DFT results

orthorhombic SiSe2 [Ibam], F on Se's site; DD-RSH-CAM; transition level ε(0/+) measured from the VBM: 1.67 eV; donor ionization energy (0/+): 1.81 eV; acceptor ionization energy (−/0): 2.38 eV; transition level ε(−/0) measured down from the CBM: 1.10 eV
ordered Cd0.5Zn0.5Se [P-4m2, No. 115], Cd_i defect; DFT-HSE06 (remark: further charges may be stable); transition level ε(+/2+) measured from the VBM: 1.77 eV; transition level ε(+/2+) measured down from the CBM: 0.07 eV; transition level ε(0/+) measured from the VBM: 1.82 eV; donor ionization energy (0/+): 0.02 eV
chalcopyrite ZnGeAs2 [I-42d], interstitial As; r2SCAN with HSE06 band edges; transition level ε(0/+) measured from the VBM: 0.50 eV; donor ionization energy (0/+): 0.53 eV; acceptor ionization energy (−/0): 0.70 eV; transition level ε(−/0) measured down from the CBM: 0.34 eV
Ag2SnTeSe2 [Cmc21], Ag vacancy; DD-RSH-CAM; acceptor ionization energy (−/0): 0.07 eV; transition level ε(−/0) measured down from the CBM: 0.91 eV
Bi3InSn2Se8 [C2/m, No. 12], Sn_Bi defect, 2a (0, 0, 0); DFT-HSE06 (remark: further charges may be stable); transition level ε(−/+) measured from the VBM: 0.28 eV; transition level ε(−/+) measured down from the CBM: 0.37 eV
ordered GaAs0.75P0.25 [P-43m, No. 215], P_Ga defect; DFT-HSE06; transition level ε(+/2+) measured from the VBM: 0.86 eV; transition level ε(+/2+) measured down from the CBM: 0.81 eV; transition level ε(0/+) measured from the VBM: 1.00 eV; donor ionization energy (0/+): 0.67 eV
Sr3MoO6 [P21/c, No. 14], v_O defect; DD-RSH-CAM (remark: further charges may be stable; From another starting structure this defect rearranged the whole cell, so a lower form exists, its energies are upper limits, and its levels may be wrong); transition level ε(+/2+) measured from the VBM: 3.65 eV; transition level ε(+/2+) measured down from the CBM: 1.29 eV
RhSbAs [P21/c, No. 14], Si_As defect; r2SCAN with HSE06 band edges; acceptor ionization energy (−/0): 0.01 eV; transition level ε(−/0) measured down from the CBM: 0.58 eV
ZrW2O8 [P213, No. 198], Nb_Zr defect; DFT-HSE06; transition level ε(0/+) measured from the VBM: 3.67 eV; donor ionization energy (0/+): 1.51 eV; acceptor ionization energy (−/0): 4.53 eV; transition level ε(−/0) measured down from the CBM: 0.65 eV
FeSi-type RuSi, v_Si defect; r2SCAN with HSE06 band edges (remark: further charges may be stable); transition level ε(3−/−) measured from the VBM: 0.50 eV; transition level ε(3−/−) measured down from the CBM: 0.25 eV
PtS [P42/m], interstitial Li; DD-RSH-CAM; transition level ε(0/+) measured from the VBM: 1.14 eV; donor ionization energy (0/+): 0.04 eV
α-CaF2, Y_Ca–O_F pair; DFT-HSE06 (remark: the host may rearrange around O_F–Y_Ca(+2)); transition level ε(+/2+) measured from the VBM: 1.65 eV; transition level ε(+/2+) measured down from the CBM: 7.80 eV